Calculated properties

* GeBi<sub>2</sub>Se<sub>2</sub>Te<sub>2</sub>, two-dimensional (2D) nanosheet: rev-vdW-DF2 (remark: doubtful: it includes the strain energy of another functional's geometry) formation energy -0.2 eV/atom
* BiAs (space group R3m): PET-OMat-S (machine-learned potential) (remark: without LO-TO splitting) highest zone-center phonon frequency 137 cm-1
* Mo<sub>3</sub>S<sub>4</sub>Se<sub>2</sub>, two-dimensional (2D) nanosheet, -1% biaxial strain in its plane: Stillinger-Weber (force field) (remark: without LO-TO splitting) highest zone-center phonon frequency 495 cm-1
* Cu<sub>5</sub>As (space group No. 155): SevenNet-l3i5 (machine-learned potential) (remark: without LO-TO splitting) highest zone-center phonon frequency 221 cm-1
* Cs<sub>2</sub>CoTi<sub>2</sub>O<sub>6</sub> (space group No. 20): PBE+U net magnetic moment 0.3 μB/atom
* FeCo<sub>2</sub>NiB<sub>2</sub> (space group No. 8), -1% biaxial strain in the (001) plane: DFT-PBE (remark: doubtful) net magnetic moment 0.7 μB/atom
* Ag<sub>3</sub>Al<sub>5</sub> (space group No. 123), +2% biaxial strain in the (001) plane: PET-OMAD-S (machine-learned potential) volume 17 Å³/atom
* orthorhombic potassium niobate, +2% uniaxial strain along [100], other dimensions held: GW (G0W0 from LDA) calculated band gap 3.6 eV